Simulation summary

At the HSE06 level, Ta₃W₅ (Im-3m, no. 229) shows a B0 of 284 GPa.